First-principles data

Task: estimate the DFT-r2SCAN result for the (20-1) surface of Bi5Cu4S10 [C2/m, No. 12] (top layer S, then Bi).
Answer: electron work function 5.11 eV

Q: What does DFT-r2SCAN give for the (10-10) surface of HfMnSb2 [P-3m1] (ending in Sb over HfMn)?
A: The electron work function is 4.81 eV.

Q: What does DFT-r2SCAN give for the (110) surface of half-Heusler ZrNiBi (top layer ZrNiBi, then ZrNiBi)?
A: The electron work function is 4.06 eV.

Q: What does DFT-r2SCAN give for the (101) surface of Fe3Co4Ga [P4/mmm] (ending in 2 Co over 2 Fe)?
A: The electron work function is 3.99 eV.

Task: estimate the DFT-r2SCAN result for the (001) surface of Sr2Mg3Cu2 [C2/m] (ending in Mg over Cu).
Answer: electron work function 3.25 eV

Q: What does DFT-r2SCAN give for the (001) surface of SrAu3In3 [Pmmn, No. 59] (top layer Au, then 2 In)?
A: The electron work function is 4.26 eV.

Q: What does DFT-r2SCAN give for the (001) surface of ScCu2Si2 [I4/mmm, No. 139] (top layer a half-occupied layer of Sc, then Si)?
A: The electron work function is 3.79 eV.

Q: What does DFT-r2SCAN give for the (101) surface of Ni2O(PO4) [I4_1/amd, No. 141] (top layer O, then 3 O)?
A: The electron work function is 8.60 eV.

Task: estimate the DFT-r2SCAN result for the (101) surface of La5Zn2Sn [I4/mcm, No. 140] (top layer a half-occupied layer of La, then La and Zn).
Answer: electron work function 2.54 eV

Q: What does DFT-r2SCAN give for the (101) surface of TiRh4Zn2Al [P4/mmm, No. 123] (top layer a half-occupied layer of Rh, then TiAl)?
A: The electron work function is 4.30 eV.

Task: estimate the r2SCAN+rVV10 result for the (001) surface of HgGeS [Pmmn, No. 59] (top layer GeS, then GeS).
Answer: electron work function 4.25 eV

Q: What does DFT-r2SCAN give for the (100) surface of Nb6RhPd [Pm-3] (ending in Nb over Nb2Pd)?
A: The electron work function is 3.78 eV.